Simulation summary

Ca₃GeSe₄ (space group P4/mmm) by DFT-PBEsol → hole effective mass mh* harmonically averaged over directions 0.157 m₀, shear modulus (VRH average) 34.86 GPa, aggregate Young's modulus Y (VRH) 86.33 GPa, elastic modulus C11 102.7 GPa, elastic modulus C12 46.30 GPa